First-principles data

Q: What does r2SCAN+rVV10 shifted to the HSE06 gap give for K2Ca2BiSb (space group P4mm)?
A: The ordinary index no at 589 nm (E ⊥ c) is 3.20 and the refractive index for 589 nm light polarised parallel to the c-axis is 3.30.

Q: What does r2SCAN+rVV10 shifted to the HSE06 gap give for K2PbBr4 (space group No. 65)?
A: The refractive index for 589 nm light polarised parallel to the a-axis is 1.82, the refractive index along the b axis at 589 nm is 1.85 and the refractive index for 589 nm light polarised parallel to the c-axis is 1.88.

Q: What does r2SCAN shifted to the HSE06 gap + SOC give for Ra2OAtF (space group C2/m)?
A: The n at 589 nm along the indicatrix axis 24° from the crystallographic c axis is 1.95, the refractive index along the b axis at 589 nm is 1.99 and the index of refraction at 589 nm along a principal axis tilted 53° from a is 2.00.

Task: estimate the r2SCAN+rVV10 shifted to the HSE06 gap result for ordered W0.25Mo0.75SeS (space group No. 156).
Answer: ordinary index no at 589 nm (E ⊥ c) 5.01 and refractive index for 589 nm light polarised parallel to the c-axis 3.32

Q: What does r2SCAN shifted to the HSE06 gap give for Ta2CoRhSn2 (space group No. 6)?
A: The refractive index along the b axis at 589 nm is 5.83, the index of refraction at 589 nm along a principal axis tilted 3° from a is 5.89 and the n(589 nm) nearly ⊥ ab is 5.98.

Task: estimate the r2SCAN shifted to the HSE06 gap result for scandium oxyfluoride (space group No. 92).
Answer: ordinary index no at 589 nm (E ⊥ c) 1.78 and refractive index for 589 nm light polarised parallel to the c-axis 1.83

Q: What does r2SCAN shifted to the HSE06 gap give for Ca5AlTi3NbSi5O25 (space group P-1)?
A: The index of refraction at 589 nm along a principal axis tilted 37° from a is 1.88, the n at 589 nm along the indicatrix axis 38° from the crystallographic c axis is 1.90 and the n(589 nm) at 5° from the b axis is 2.03.

Task: estimate the r2SCAN+rVV10 shifted to the HSE06 gap result for C4H10BN3 (space group P21/c).
Answer: refractive index along the b axis at 589 nm 1.62, index of refraction at 589 nm along a principal axis tilted 21° from a 1.68 and n at 589 nm along the indicatrix axis 33° from the crystallographic c axis 1.72

Q: What does r2SCAN shifted to the HSE06 gap give for InNb3O9 (space group No. 4)?
A: The refractive index along the b axis at 589 nm is 2.31, the n at 589 nm along the indicatrix axis 6° from the crystallographic c axis is 2.32 and the refractive index at 589 nm nearly normal to the bc plane is 2.34.

Q: What does r2SCAN+rVV10 shifted to the HSE06 gap give for ordered AgAlTe0.5Se1.5 (space group No. 5)?
A: The index of refraction at 589 nm along a principal axis tilted 6° from a is 2.70, the refractive index along the b axis at 589 nm is 2.73 and the n(589 nm) nearly ⊥ ab is 2.76.

Q: What does r2SCAN+rVV10 shifted to the HSE06 gap give for NdHoCl3 (space group No. 12)?
A: The refractive index along the b axis at 589 nm is 3.04, the index of refraction at 589 nm along a principal axis tilted 24° from a is 1.79 and the n at 589 nm along the indicatrix axis 51° from the crystallographic c axis is 2.88.

Task: estimate the r2SCAN+U shifted to the HSE06 gap result for ZnCoF6 (space group No. 148).
Answer: ordinary index no at 589 nm (E ⊥ c) 1.92 and refractive index for 589 nm light polarised parallel to the c-axis 1.94

Q: What does r2SCAN+rVV10 shifted to the HSE06 gap give for C8H14O4 (space group No. 14)?
A: The n at 589 nm along the indicatrix axis 43° from the crystallographic c axis is 1.47, the index of refraction at 589 nm along a principal axis tilted 44° from a is 1.57 and the refractive index along the b axis at 589 nm is 1.60.

Task: estimate the r2SCAN shifted to the HSE06 gap + SOC result for FrReF8 (space group No. 129).
Answer: ordinary index no at 589 nm (E ⊥ c) 1.70 and refractive index for 589 nm light polarised parallel to the c-axis 1.67

Q: What does r2SCAN shifted to the HSE06 gap give for 6-manganese tetraphosphide?
A: The index of refraction at 589 nm along a principal axis tilted 23° from a is 4.13, the n(589 nm) at 45° from the b axis is 4.27 and the n at 589 nm along the indicatrix axis 20° from the crystallographic c axis is 4.50.

Q: What does r2SCAN+rVV10 shifted to the HSE06 gap give for Ba2HfSe2S2 (space group No. 139)?
A: The ordinary index no at 589 nm (E ⊥ c) is 2.87 and the refractive index for 589 nm light polarised parallel to the c-axis is 2.89.